* clean TiC(100) surface, ordered monolayer of the phosphonic acid C6H7O3P (R-PO(OH)2 → RPO3H* + ½ H2, R = phenyl), grafting density 3.57 molecules/nm², 1 per simulation cell: optB88-vdW on rev-vdW-DF2 geometries (remark: not checked against measurements) ΔE_rxn per molecule (vs uncoated surface + gas, negative if favourable) -2.44 eV
* bare Ti(0001) surface, ordered monolayer of the carboxylic acid C13H26O2 (R-COOH → RCOO* + ½ H2, R = dodecyl), grafting density 4.49 molecules/nm², 1 per simulation cell: rev-vdW-DF2 (remark: not checked against measurements; r2SCAN+rVV10's magnetism here may be an artefact; a carboxylate has bent over, and binds through its carbon too; without spin, though the layer may be magnetic) ΔE_rxn per molecule (vs uncoated surface + gas, negative if favourable) -5.83 eV, energy change per unit area on reaction of the gas with the uncoated surface (negative if energy is released) -26.2 eV/nm²
* bare Au(111) surface, ordered monolayer of the alkyne C8H6 (R-C≡CH → RCC* + ½ H2, R = phenyl), grafting density 3.43 molecules/nm², 1 per simulation cell: rev-vdW-DF2 (remark: not checked against measurements; without the herringbone reconstruction) ΔE_rxn per molecule (vs uncoated surface + gas, negative if favourable) -0.21 eV, energy change per unit area on reaction of the gas with the uncoated surface (negative if energy is released) -0.7 eV/nm², work function of the bare surface 5.47 eV
* bare Ni(111) surface, ordered monolayer of the phosphonic acid C12H11O3P (R-PO(OH)2 → RPO3H* + ½ H2, R = biphenyl-4-yl), grafting density 3.85 molecules/nm², 2 per simulation cell: r²SCAN+rVV10 on rev-vdW-DF2 geometries (remark: not checked against measurements) ΔE_rxn per molecule (vs uncoated surface + gas, negative if favourable) -2.63 eV, work function of the bare surface 5.01 eV
* bare Al(111) surface, ordered monolayer of the phosphonic acid C7H9O3P (R-PO(OH)2 → RPO3H* + ½ H2, R = benzyl), grafting density 4.15 molecules/nm², 2 per simulation cell: r²SCAN+rVV10 on rev-vdW-DF2 geometries (remark: not checked against measurements; a thicker slab binds a little more weakly) ΔE_rxn per molecule (vs uncoated surface + gas, negative if favourable) -2.78 eV
* bare Cu(110) surface, ordered monolayer of the phosphonic acid C10H6F17O3P (R-PO(OH)2 → RPO3H* + ½ H2, R = 1H,1H,2H,2H-perfluorodecyl), grafting density 3.19 molecules/nm², 2 per simulation cell: r²SCAN+rVV10 on rev-vdW-DF2 geometries (remark: not checked against measurements; a thicker slab binds a little more weakly) ΔE_rxn per molecule (vs uncoated surface + gas, negative if favourable) -3.11 eV
* bare TiN(100), ordered monolayer of the sulfonic acid C6H6O3S (R-SO3H → RSO3* + ½ H2, R = phenyl), 4.48 molecules per nm², 2 per cell: BEEF-vdW on rev-vdW-DF2 geometries (remark: not checked against measurements) ΔE_rxn per molecule (vs uncoated surface + gas, negative if favourable) -2.17 eV, work function of the bare surface 3.14 eV
* clean GaN(10-10) surface, ordered monolayer of the carboxylic acid C9H18O2 (R-COOH → RCOO* + H*, R = octyl, H* on a surface anion), grafting density 3.04 molecules/nm², 1 per simulation cell: r²SCAN+rVV10 on rev-vdW-DF2 geometries (remark: not checked against measurements) ΔE_rxn per molecule (vs uncoated surface + gas, negative if favourable) -4.27 eV